rhombohedral NbNi3 intermetallic in R-3m, (0001) facet, slab thickness = 12.8 Å by DFT-r2SCAN → avg. NN distance r_NN 2.510 angstrom, film thickness t from the outermost nuclear positions 10.74 angstrom, shortest interatomic distance d_min 2.479 angstrom
rhombohedral FeNi6 intermetallic in R-3 by DFT-PBEsol → calculated energy gap 0.00 eV
cubic MoNi7 intermetallic in Fm-3m, Pb(Mo), 1 out of 4 by DFT-PBEsol → average DOS within approximately ±0.4 eV of the Fermi level 1.332 states/eV per atom, spin polarization around the Fermi energy -23.14 %, largest local spin magnetic moment μ_spin 0.747 μB
NiTa2O6 in P42/mnm, (001) surface, 18.0 Å film by EV93 → largest local spin magnetic moment μ_spin 1.642 μB
monoclinic gold tin antimonide AuSn4Sb in C2/c, (001) facet, slab thickness = 11.8 Å by DFT-PBEsol → average DOS within approximately ±0.2 eV of the Fermi level 0.477 states/eV per atom
Ca2Cu7Al3 in P2/m, Si substituting for Al (next to 2 Al and 6 Cu), 1 in 6 by DFT-PBEsol → energy of substitution -0.19 eV
MgPd2As in Pnma, neutral Pd-on-Mg antisite, 32-atom cell, from the pure elements by DFT-HSE06 (remark: doubtful: it includes the strain energy of another functional's geometry) → defect formation enthalpy ΔH_f 1.24 eV
monoclinic ScNiAl4 intermetallic in P2_1/m by DFT-HSE06 → average DOS within approximately ±0.4 eV of the Fermi level 0.250 states/eV per atom
K2NiF4-type Ca2SiO4 in I4/mmm, Pd(Ca), 10% Pd-doped by DFT-HSE06 → a-axis length 3.550 angstrom, c-axis length 11.73 angstrom, average of the 9 shortest interatomic distances from the doping site 2.514 angstrom, relative variation of the volume per atom -0.403 %
orthorhombic Ag3AsS4 in Pmn2_1, Ga(Ag) (site 1 of 2), 1 out of 12 by MVS → calculated largest gap near E_F 1.115 eV, calculated HOMO-LUMO gap 1.115 eV
rhombohedral magnesium scandium tin oxide MgSc2SnO6 in R3, Ag(Mg), 1 out of 4 by DFT-HSE06 → calculated largest gap near E_F 2.704 eV, calculated HOMO-LUMO gap 1.353 eV, net μ_spin per cell 1 μB, largest local spin magnetic moment μ_spin 0.519 μB
γ-Nb5Si3, W(Si), 5.56% W-doped by DFT-HSE06 → average DOS within approximately ±0.4 eV of the Fermi level 0.426 states/eV per atom